In diffusion along the coincidence interface of Cu(111) with N-terminated WC-type TaN(0001), matched at 4:3 surface cells, rotated by 30°, TaN strained by -0.6% and -0.6%; DFT (PBEsol) (remark: the same calculation in r2SCAN missed its lab check; an idealized interface); In–V pair migration energy along [-101] (Cu sites) 0.82 eV; In–V pair migration energy along [1-21] (Cu sites) 0.82 eV
In diffusion along the coincidence interface of Cu(111) with Si-terminated 3C-SiC(111), matched at 13:9 surface cells, rotated by 13.9°, SiC strained by -1.4% and -1.4%; RPBE (remark: the same calculation in r2SCAN missed its lab check; an idealized interface); In–V pair migration energy along [-101] (Cu sites) 0.74 eV; In–V pair migration energy along [1-21] (Cu sites) 0.74 eV